Computed values

crystal  system  theory  mean length of the In atom's bonds to the host (in the sixth atomic layer) [Å]  mean length of the In atom's bonds to the host (in the ninth atomic layer) [Å]  mean length of the In atom's bonds to the host (in the top atomic layer, without that site's Cl) [Å]
chlorine-covered silicon (001) 2×1 surface  neutral In atom on Si's site, lateral cell area of 2.36 nm²  r²SCAN+rVV10  2.53  2.53  2.56